## monoclinic ZrO₂ (#14), Cl_O-Al_Zr complex, charge -1, spin 1/2, on the O site with 3 Zr at a mean 2.09 Å, about C1 symmetry, nucleus: Zr with 7 O at 2.05 to 2.31 Å, 5.65 Å from the atom with the most spin
PBEsol on HSE06 geometries results
remark: not checked against measurements
⁹¹Zr quadrupole coupling constant CQ: -25.2 MHz